Simulation summary

At the r²SCAN level, Ag$_{3}$Pt$_{5}$ in R$\bar{3}$m shows a crystal density of 17.03 g/cc, a mean nearest-neighbour (NN) spacing of 2.798 Å, an a-axis lattice constant of 5.597 Å and a ⟨d⟩ from the Ag site to its 12 NNs of 2.819 Å.

According to r2SCAN+rVV10, NiSeBr in C2/m has a crystal density of 5.051 g/cc, a mean nearest-neighbour (NN) spacing of 2.317 Å, an a-axis lattice constant of 11.12 Å, a b of 3.370 Å, a lattice parameter c of 8.710 Å and a ∠(a, c) of the conventional cell of 118.7 deg.

In the lab, unstrained InF3 (hexagonal, R-3c) shows a density of 4.39 g/cm³ (298 K). According to GGA-PBEsol, InF$_{3}$ in R$\bar{3}$c (+1.5% (0001) biaxial strain) has a crystal density of 4.656 g/cc, a mean nearest-neighbour (NN) spacing of 2.084 Å, a smallest first-neighbour distance of indium of 2.084 Å, a distance from indium to the furthest atom in its first coordination sphere of 2.084 Å and an out-of-plane strain ε$_{⊥}$ for the (0001) orientation of -0.973 %.

According to r²SCAN, GaTaZrC in P3m1 has a crystal density of 9.545 g/cc, a mean nearest-neighbour (NN) spacing of 2.381 Å, an a-axis lattice constant of 3.198 Å, a lattice parameter c of 27.80 Å and a ⟨d⟩ from the Ta site to its 3 NNs of 2.189 Å.

At the r²SCAN level, SnAu2InBi in P3m1 shows a crystal density of 9.859 g/cc, a mean nearest-neighbour (NN) spacing of 2.767 Å, an a-axis lattice constant of 4.613 Å, a lattice parameter c of 15.29 Å and an average Sn-site bond length (first coordination sphere) of 3.303 Å.

According to r²SCAN, Cu$_{6}$TiY$_{2}$ in P6/mmm has a crystal density of 6.796 g/cc, a mean nearest-neighbour (NN) spacing of 2.548 Å, an a-axis lattice constant of 7.256 Å, a lattice parameter c of 3.252 Å and a ⟨d⟩ from the Ti site to its 12 NNs of 2.869 Å.

According to GGA-PBEsol, GaAl in Cmcm has a crystal density of 4.462 g/cc, a mean nearest-neighbour (NN) spacing of 2.694 Å, an a-axis lattice constant of 5.455 Å, a b of 5.402 Å, a lattice parameter c of 4.884 Å and a ⟨d⟩ from the Ga site to its 5 NNs of 2.723 Å.

According to r2SCAN+D3(BJ), C$_{7}$H$_{6}$N$_{2}$S$_{8}$ in C2 has a crystal density of 1.916 g/cc, a mean nearest-neighbour (NN) spacing of 1.403 Å, an a-axis lattice constant of 19.69 Å, a b of 6.528 Å, a lattice parameter c of 13.96 Å and a ∠(a, c) of the conventional cell of 133.6 deg.

According to r²SCAN, Pd$_{12}$VTa$_{2}$ in I4/m has a crystal density of 12.46 g/cc, a mean nearest-neighbour (NN) spacing of 2.730 Å, an a-axis lattice constant of 6.256 Å, a lattice parameter c of 11.51 Å and a ⟨d⟩ from the Ta site to its 12 NNs of 2.767 Å.

At the HSE level, Sn3GeSi2 in C222 shows a crystal density of 4.864 g/cc, a mean nearest-neighbour (NN) spacing of 2.610 Å, an a-axis lattice constant of 6.044 Å, a b of 18.13 Å and a lattice parameter c of 6.044 Å.

According to GGA-PBEsol, Fe$_{3}$Ni in R$\bar{3}$m has a crystal density of 8.520 g/cc, a mean nearest-neighbour (NN) spacing of 2.424 Å, an a-axis lattice constant of 7.939 Å, a lattice parameter c of 2.424 Å and a ⟨d⟩ from the Ni site to its 8 NNs of 2.428 Å.

At the rev-vdW-DF2 level, Ir$_{3}$Se$_{4}$ in R$\bar{3}$m shows a crystal density of 10.55 g/cc, a mean nearest-neighbour (NN) spacing of 2.432 Å, an a-axis lattice constant of 3.688 Å, a lattice parameter c of 35.77 Å and a ⟨d⟩ from the Ir site to its 6 NNs of 2.575 Å.

According to r²SCAN, As$_{3}$N$_{5}$ in C2/c (20 GPa) has a crystal density of 5.406 g/cc, a mean nearest-neighbour (NN) spacing of 1.732 Å, a smallest first-neighbour distance of arsenic of 1.641 Å, a distance from arsenic to the furthest atom in its first coordination sphere of 1.900 Å and a dilatation ΔV/V of -25.85 %.

According to r²SCAN, Ir2Si3 in P-4c2 has a crystal density of 10.78 g/cc, a mean nearest-neighbour (NN) spacing of 2.393 Å, an a-axis lattice constant of 5.768 Å, a lattice parameter c of 8.680 Å and an average Ir-site bond length (first coordination sphere) of 2.502 Å.

According to r²SCAN, Co$_{4}$Hf$_{3}$Ge$_{4}$ in Immm has a crystal density of 11.11 g/cc, a mean nearest-neighbour (NN) spacing of 2.459 Å, an a-axis lattice constant of 3.786 Å, a b of 6.566 Å, a lattice parameter c of 12.77 Å and an average Hf-site bond length (first coordination sphere) of 2.787 Å.

Measurements on Rb (Im-3m) find a density of 1.53 g/cm³ (at STP). At the GGA-PBEsol level, hcp Rb in P63/mmc shows a crystal density of 1.639 g/cc, a mean nearest-neighbour (NN) spacing of 4.937 Å, an a-axis lattice constant of 4.994 Å, a lattice parameter c of 8.016 Å and a shortest Rb nearest-neighbor distance of 4.937 Å.

According to GGA-PBEsol, HgCrTe$_{4}$ in P2/m has a crystal density of 7.693 g/cc, a mean nearest-neighbour (NN) spacing of 2.687 Å, an a-axis lattice constant of 5.415 Å, a b of 4.010 Å, a lattice parameter c of 7.600 Å and a ∠(a, c) of the conventional cell of 93.75 deg.

At the r²SCAN level, WMnCaO$_{6}$ in P312 shows a crystal density of 5.605 g/cc, a mean nearest-neighbour (NN) spacing of 1.955 Å, an a-axis lattice constant of 5.047 Å, a lattice parameter c of 5.034 Å and a ⟨d⟩ from the Ca site to its 6 NNs of 2.384 Å.

At the HSE level, ZnMgSe$_{2}$ in Pmn2$_{1}$ shows a crystal density of 4.166 g/cc and a mean nearest-neighbour (NN) spacing of 2.494 Å.

According to r²SCAN, InTi$_{4}$As$_{3}$ in P6$_{3}$/mmc has a crystal density of 6.001 g/cc, a mean nearest-neighbour (NN) spacing of 2.581 Å, an a-axis lattice constant of 3.596 Å, a lattice parameter c of 26.25 Å and a ⟨d⟩ from the As site to its 6 NNs of 2.551 Å.

At the r²SCAN level, Al$_{7}$Rh$_{2}$Pt$_{5}$ in Cmmm shows a crystal density of 11.58 g/cc, a mean nearest-neighbour (NN) spacing of 2.638 Å, an a-axis lattice constant of 4.043 Å, a b of 28.32 Å, a lattice parameter c of 3.433 Å and a ⟨d⟩ from the Rh site to its 12 NNs of 2.711 Å.

At the HSE level, WLiKO$_{4}$ in I$\bar{4}$ shows a crystal density of 3.583 g/cc, a mean nearest-neighbour (NN) spacing of 1.952 Å, an a-axis lattice constant of 5.687 Å, a lattice parameter c of 8.422 Å and a ⟨d⟩ from the W site to its 4 NNs of 1.779 Å.

According to r²SCAN, Sc5Sb4Se in I4/m has a crystal density of 5.352 g/cc, a mean nearest-neighbour (NN) spacing of 2.868 Å, an a-axis lattice constant of 9.176 Å, a lattice parameter c of 5.828 Å and a ⟨d⟩ from the Sb site to its 6 NNs of 2.918 Å.

At the GGA-PBEsol level, Ir2Pt3Cu2 in R3m shows a crystal density of 18.82 g/cc, a mean nearest-neighbour (NN) spacing of 2.620 Å, an a-axis lattice constant of 2.718 Å, a lattice parameter c of 45.39 Å and a ⟨d⟩ from the Ir site to its 12 NNs of 2.707 Å.

Experimentally, Ca3SiO5 (hexagonal, R3m) has a density of 3.224 g/cm³. At the HSE level, Ca$_{3}$SiO$_{5}$ in I4/mcm shows a crystal density of 3.427 g/cc, a mean nearest-neighbour (NN) spacing of 1.967 Å, an a-axis lattice constant of 6.493 Å, a lattice parameter c of 10.50 Å and an average Ca-site bond length (first coordination sphere) of 2.573 Å.

In the lab, BaPd5 (CaCu5 type, P6/mmm) shows a density of 9.66 g/cm³ (X-ray density, X-ray powder diffraction). At the GGA-PBEsol level, BaPd5 in F-43m shows a crystal density of 10.21 g/cc, a mean nearest-neighbour (NN) spacing of 2.821 Å, an a-axis lattice constant of 7.580 Å and a ⟨d⟩ from the Ba site to its 16 NNs of 3.179 Å.

As measured, unstrained Cr2FeS4 (daubréelite, Fd-3m) has a density of 3.81 g/cm³ (measured density, natural mineral). At the GGA-PBEsol level, Cr$_{2}$FeS$_{4}$ in Fd$\bar{3}$m (-0.5% uniaxial deformation along [001]) shows a crystal density of 4.200 g/cc, a mean nearest-neighbour (NN) spacing of 2.257 Å, a smallest first-neighbour distance of chromium of 2.354 Å, a distance from chromium to the furthest atom in its first coordination sphere of 2.358 Å and a mean transverse normal strain of 0.152 %.

At the r²SCAN level, Ag3In2 in Fddd shows a crystal density of 9.124 g/cc, a mean nearest-neighbour (NN) spacing of 2.855 Å, an a-axis lattice constant of 3.146 Å, a b of 9.857 Å, a lattice parameter c of 25.97 Å and a ⟨d⟩ from the Ag site to its 8 NNs of 2.950 Å.

According to HSE06+D3, AlPSnS in P3m1 has a crystal density of 3.501 g/cc, a mean nearest-neighbour (NN) spacing of 2.420 Å, an a-axis lattice constant of 3.763 Å, a lattice parameter c of 8.072 Å and a ⟨d⟩ from the Sn site to its 4 NNs of 2.532 Å.

According to r2SCAN+rVV10, PtCo$_{3}$Se$_{4}$S$_{4}$ in C2/m has a crystal density of 6.625 g/cc, a mean nearest-neighbour (NN) spacing of 2.292 Å, an a-axis lattice constant of 9.785 Å, a b of 6.947 Å, a lattice parameter c of 7.681 Å and a ∠(a, c) of the conventional cell of 128.4 deg.

At the GGA-PBEsol level, Ti$_{2}$TaC$_{2}$ in P6$_{3}$/mmc shows a crystal density of 8.002 g/cc, a mean nearest-neighbour (NN) spacing of 2.100 Å, an a-axis lattice constant of 3.086 Å, a lattice parameter c of 15.13 Å and a ⟨d⟩ from the Ta site to its 6 NNs of 2.229 Å.

According to HSE, Ca$_{2}$CdAsBi in Cmc2$_{1}$ has a crystal density of 5.615 g/cc, a mean nearest-neighbour (NN) spacing of 2.926 Å, an a-axis lattice constant of 4.503 Å, a b of 17.63 Å, a lattice parameter c of 7.099 Å and a ⟨d⟩ from the As site to its 8 NNs of 3.041 Å.